Within GGA-PBEsol, diffusion of the Mo vacancy along the coincidence interface of tetragonal MoSi2(110) with Ti-terminated TiN(111) (domain-matched at 4:9 surface unit cells, 0.1° twist, TiN carrying strains of 0.9% and 0.6%) (remark: the same calculation in r2SCAN missed its lab check; an idealized interface) is found to have a segregation energy of the defect from the MoSi2 lattice interior (negative = trapped at the boundary) of -1.78 eV.